Simulation summary

- Cu5GeIn (space group P4/mmm, #123): DFT (PBEsol) C33 154.6 GPa, C44 54.78 GPa, Poisson's ratio (Hill) 0.371, polycrystalline longitudinal sound velocity 4.503 km s⁻¹, transverse wave speed cT in a polycrystalline solid 2.040 km s⁻¹, θD^el 284.0 K
- AlW (space group P4/nmm, #129): RPA@r2SCAN (remark: doubtful: it includes the strain energy of another functional's geometry) formation enthalpy -0.09 eV/atom
- PdSnTi6 (space group Pm-3, #200): HSE06 hybrid DFT formation enthalpy -0.34 eV/atom
- BaSe3 (space group P4/mbm): PET-OMat-S+D3(BJ) (machine-learned potential) bulk modulus K 45 GPa
- Hf2P3Si (space group P-4m2, #115): DFT (PBEsol) (remark: doubtful) intrinsic resistivity at 300 K 24.3 μΩ cm
- B2BaHfO6 (space group R-3, #148), +1% uniaxial strain along [11-20]: HSE06 hybrid DFT frequency of the lowest Γ-point optical mode (negative values denote imaginary frequencies) 80.47 1/cm
- YAlO3 (space group P3m1), -2% biaxial strain in the (0001) plane: PBEsol on HSE06 bands with spin–orbit coupling spherically averaged electron mobility μn (300 K) 92.64 cm²/(V s), mean μe in the strained plane at 300 K 110.4 cm²/(V s), μn (300 K, normal to strain plane) 57.08 cm²/(V s)
- H4SeTe3Tl4 (space group P1, #1): rVV10 (remark: doubtful: it relaxed to a cell whose proportions differ from the given one's by over 8%) formation enthalpy 0.00 eV/atom
- Ga4LaMg2Ni4Y (space group C2/m, #12): DFT-LDA (remark: doubtful: it includes the strain energy of another functional's geometry) formation enthalpy -0.50 eV/atom
- FH2Li3 (space group Immm, #71): DFT (PBEsol) frequency of the lowest Γ-point optical mode (negative values denote imaginary frequencies) 273.4 1/cm, mean clamped-ion dielectric constant 3.159, orientationally averaged refractive index in the long-wavelength limit 1.777
- CuNiRhTa (space group I-4m2, #119): HSE06 hybrid DFT formation enthalpy -0.40 eV/atom
- S2SeSr4Te (space group Pmmm, #47): DFT (PBEsol) mean atomic volume 29.9 A^3/atom
- germanium disulphide (GeS2) (space group I-42d, #122): DFT (PBEsol) frequency of the lowest Γ-point optical mode (negative values denote imaginary frequencies) 88.40 1/cm
- LiHfSe2 (space group P-3m1): HSE06 hybrid DFT calculated Eg 0.00 eV
- 211 MAX phase AlCHf2: DFT (PBEsol) frequency of the lowest Γ-point optical mode (negative values denote imaginary frequencies) 53.12 1/cm
- D022 NbAl3 (space group I4/mmm), -1.6% biaxial strain in the (110) plane: r2SCAN meta-GGA DOS near EF (about ±0.2 eV) 0.142 states/eV per atom, E_strain 9.191 meV/atom, average in-plane normal stress (+ tensile, − compressive) -6.056 GPa
- ordered Mg0.25Zn0.75O (space group P-4m2, #115): PET-OMat-S (machine-learned potential) mean atomic volume 12.4 A^3/atom
- B2 cobalt monosilicide, +2.25% shear strain between [001] and [110]: OFR2 net magnetic moment μ 0.35 Bohr magnetons per atom
- F2FeO2Pb2 (space group I4/mmm, #139): r2SCAN-L net magnetic moment μ 0.52 Bohr magnetons per atom
- Al2As3Ga (space group P3m1, #156), +1% biaxial strain in the (10-10) plane: r2SCAN meta-GGA (remark: without LO-TO splitting) maximum zone-center phonon frequency (no LO-TO splitting) 372 1/cm
- AuInScZn (space group F-43m, #216): DFT (PBEsol) (remark: doubtful: two programs disagree under PBEsol) dimensionless electron–phonon coupling λel-ph 0.394
- Cs2GaO4Sc (space group P2/m, #10): r2SCAN meta-GGA ρ_calc 5.972 g/cm3, mean nearest-neighbour (NN) spacing 2.338 Å, a-axis lattice constant 5.684 Å, cell length b 3.272 Å, cell length c 6.916 Å, conventional unit-cell parameter β 106.1 degrees
- Ge3Si6C (space group Cm), -3% uniaxial strain along [001]: BEEF-vdW E_strain 10.72 meV/atom, longitudinal stress in uniaxial tension (+) or compression (−) -5.921 GPa
- CdMgO7V2 (space group C2, #5): G0W0+BSE exciton binding energy (lowest direct state) 1.650 eV, E_opt (first bright exciton) 3.746 eV, index of refraction n at a wavelength of 589 nm accounting for electron-hole attraction 2.070